Calculated properties

* LaPt4Zn6 (P-6m2), neutral Pt vacancy (10-fold site), 33-atom cell: r2SCAN density of states within about 0.4 eV of the Fermi energy 0.353 states/eV per atom
* Ag2CoSc3 (#65), neutral Ag vacancy defect (Vac_Ag) (next to 6 Ag and 8 Sc), 36-atom supercell: MS-B86bl density of states within about 0.4 eV of the Fermi energy 0.756 states/eV per atom
* AlC3Nb4 (#194), P substitutional on C (P_C) (site 1 of 2), x_P = 16.7%: LDA density of states within about 0.4 eV of the Fermi energy 0.421 states/eV per atom
* GePdTi (#157), vanadium substitutional on Ti, substitution level 1/9: PBEsol density of states within about 0.4 eV of the Fermi energy 0.655 states/eV per atom
* As3La8PSe4 (#5): AM05 density of states within about 0.4 eV of the Fermi energy 0.419 states/eV per atom
* Sn4TaTi (#140), Nb substitutional on Ti (Nb_Ti), substitution level 1/4: r2SCAN density of states within about 0.4 eV of the Fermi energy 0.570 states/eV per atom
* CN2Nb2Zr (#164): r2SCAN+rVV10 density of states within about 0.4 eV of the Fermi energy 0.368 states/eV per atom
* Ba6RhSb2 (P31m), neutral Sb vacancy, 27-atom cell: HSE06 density of states within about 0.4 eV of the Fermi energy 0.762 states/eV per atom
* Ca3Sn (#176), neutral Ca self-interstitial (Ca_i), 24-atom supercell: r2SCAN density of states within about 0.4 eV of the Fermi energy 0.567 states/eV per atom
* Ag2Al5Sr (#71): HISS density of states within about 0.4 eV of the Fermi energy 0.242 states/eV per atom
* D019 WIr3 (P63/mmc), Mn substituting for W, 25% Mn: r2SCAN density of states within about 0.4 eV of the Fermi energy 0.559 states/eV per atom, spin polarization ratio near the Fermi energy 28.74 %, total magnetic moment per cell 3.815 μB, highest spin moment of any atom 3.830 μB
* Y2Rh5As2 (P4/mmm), Ag substituting for Rh (14-fold site), 1 in 20: vdW-DF-C09 density of states within about 0.4 eV of the Fermi energy 0.475 states/eV per atom
* ζ-Cu10Sn3 (#176), Bi substitutional on Sn (Bi_Sn), substitution level 1/6: r2SCAN+SOC density of states within about 0.4 eV of the Fermi energy 0.237 states/eV per atom
* Ge6Pd3Pt5Si2 (#6): HSE06 density of states within about 0.4 eV of the Fermi energy 0.227 states/eV per atom
* YB4 (P4/mbm), Te substituting for B (site 2 of 3), 1 in 32: TM density of states within about 0.4 eV of the Fermi energy 0.143 states/eV per atom
* B12U (#225): MS-PBEl density of states within about 0.4 eV of the Fermi energy 0.326 states/eV per atom
* Heusler Co2GaMn: r2SCAN density of states within about 0.4 eV of the Fermi energy 0.797 states/eV per atom, spin polarization ratio near the Fermi energy 7.29 %, highest spin moment of any atom 3.035 μB [measured: ordered moment 3 μB (L21, for Mn)]
* Pt8Ti (#139), Au substitutional on Ti (Au_Ti), x_Au = 20%: r2SCAN+SOC density of states within about 0.4 eV of the Fermi energy 0.904 states/eV per atom
* Ba3Fe2O9Sn (#123), Zn substitutional on Fe (Zn_Fe), substitution level 1/4: r2SCAN density of states within about 0.4 eV of the Fermi energy 0.185 states/eV per atom, total magnetic moment per cell 10.13 μB, highest spin moment of any atom 2.983 μB
* Mn5Si3-type Si3Y5: r2SCAN+rVV10+SOC density of states within about 0.4 eV of the Fermi energy 0.556 states/eV per atom
* MgSc2Si2 (#127), Y substitutional on Sc (Y_Sc), substitution level 1/12: PBEsol density of states within about 0.4 eV of the Fermi energy 0.405 states/eV per atom
* GePd7 (#225), Ga substitutional on Ge (Ga_Ge), substitution level 1/4: SCAN+rVV10 density of states within about 0.4 eV of the Fermi energy 1.105 states/eV per atom
* BaGeIr (#198), Ca substitutional on Ba (Ca_Ba), substitution level 1/8: r2SCAN+SOC density of states within about 0.4 eV of the Fermi energy 0.520 states/eV per atom
* BaNi9Sc2 (#166), Lu substitutional on Sc (Lu_Sc), x_Lu = 12.5%: PBEsol density of states within about 0.4 eV of the Fermi energy 1.065 states/eV per atom, spin polarization ratio near the Fermi energy -9.73 %, highest spin moment of any atom 0.119 μB
* hexagonal CW, Si substitutional on C (Si_C), x_Si = 5.56%: HSE06 density of states within about 0.4 eV of the Fermi energy 0.112 states/eV per atom
* Ag3Bi4MgSr2 (#21): HSE06 density of states within about 0.4 eV of the Fermi energy 0.120 states/eV per atom
* Al3PtTa2 (#166): LDA density of states within about 0.4 eV of the Fermi energy 0.486 states/eV per atom
* Ag6BiMg (#187), Cd substitutional on Ag (Cd_Ag) (site 2 of 2), substitution level 1/18: r2SCAN+SOC density of states within about 0.4 eV of the Fermi energy 0.313 states/eV per atom
* Al2NiPt3 (#12), Ag substitutional on Pt (Ag_Pt) (next to 6 Al, 2 Ni and 4 Pt), substitution level 1/18: optB88-vdW density of states within about 0.4 eV of the Fermi energy 0.391 states/eV per atom
* C2CuSbSc4 (#187), Pb substitutional on Sb (Pb_Sb), substitution level 1/4: optB88-vdW (remark: doubtful: the cells may differ in a second way, such as a distortion that only some of them made, so their differences needn't come from the stated change) density of states within about 0.4 eV of the Fermi energy 0.505 states/eV per atom
* Ge4Rh6Zr (#187), Sn substitutional on Ge (Sn_Ge) (6-fold site), x_Sn = 25%: LDA density of states within about 0.4 eV of the Fermi energy 0.469 states/eV per atom
* Al3HfNi4 (#166), neutral Ni-on-Hf antisite (Ni_Hf), 32-atom supercell: HSE12 density of states within about 0.4 eV of the Fermi energy 0.334 states/eV per atom